DFT results

Compound; Space group; Functional; Room-temperature resistivity [micro-ohm cm]
lanthanum tantalum germanide LaTa₂Ge₂; I4/mmm; r²SCAN; 15.9
tungsten vanadium carbide W₃VC₄; Amm2; r²SCAN; 25.7